{"formula": "Al4Mn3PdY2", "sg": "P-4m2", "xc": "r²SCAN", "theoretical energy gap [eV]": 0.00}
{"formula": "C12H12F12", "sg": "P-1", "xc": "r2SCAN+rVV10", "remark": "doubtful", "direction-averaged hole mass mh (harmonic mean) [mₑ]": 5.548}
{"formula": "NbSiV2", "sg": "Ama2", "case": "+0.5% biaxial strain in the (100) plane", "xc": "r²SCAN", "V/N [Å³/atom]": 14.2}
{"formula": "AsPbPd5", "sg": "P4/mmm", "case": "-2.4% biaxial strain in the (001) plane", "xc": "r2SCAN+rVV10", "V/N [Å³/atom]": 16.3}
{"formula": "GaLiNiPt", "sg": "F-43m", "xc": "r²SCAN", "V/N [Å³/atom]": 12.5}
{"formula": "AlCo3Ge2WZr2", "sg": "Pm", "xc": "HSE06", "remark": "doubtful: it includes the strain energy of another functional's geometry", "E_f [eV per atom]": -0.31}
{"formula": "Hg2MgTe3", "sg": "Cmc21", "xc": "r²SCAN", "CBM effective mass [mₑ]": 0.07}
{"formula": "CrLiS2", "sg": "C2/m", "xc": "HSEsol", "magnetization M [μ_B/atom]": 0.00}